Computed values

| crystal | space group | case | expt. | theory | result |
|---|---|---|---|---|---|
| ZrSi₂C₃ | P3m1, #156 | - | - | SCAN | calculated energy band gap 0.31 eV |
| 4H-SiC | - | -3% biaxial strain in the (0001) plane | unstrained SiC (cubic, F-43m): smallest direct gap 6.0 eV (300 K) | HSE06@PBE | calculated E_g (direct) 4.272 eV |
| Co₂CrSi | Fm-3m, #225 | - | - | PET-OMat-S (machine-learned potential) | isotropic shear modulus μ (Hill approximation) 81.44 GPa; Hill-averaged Young's modulus 217.2 GPa; stiffness matrix element C11 264.0 GPa; stiffness matrix element C12 193.6 GPa; stiffness matrix element C44 141.3 GPa; Poisson's ratio (Voigt–Reuss–Hill average) 0.333 |
| Ge2Sb2S5 | Cm | -1% biaxial strain in the (001) plane | - | r²SCAN | calculated E_g (direct) 0.458 eV |